DFT results

Compound, Space group, Case, Theory, Remark, Surface energy [J/m2]
(As2)(S6)2(As4O6)2, R-3m, (0001) surface, r2SCAN+rVV10, -, 0.02
Nb19Ge5(101) surface, "Pmmm, orthorhombic", -, r²SCAN, -, 2.18
ScIn(BO3)2(01-12) surface, "R-3, rhombohedral", -, r²SCAN, -, 1.08
CaRhIr, Cmcm, (112) surface, r²SCAN, -, 1.62
MgZn3Be4Te8(102) surface, "P-4, tetragonal", -, r²SCAN, -, 0.36
MnRh2O4(111) surface, "Fd-3m, cubic", -, r²SCAN, may be polar, 1.56
Ca3Ta2O8(100) surface, "I4_1/a, tetragonal", -, r²SCAN, -, 0.92
ScTi2B4C, P63/mmc, (10-12) surface, r²SCAN, -, 3.08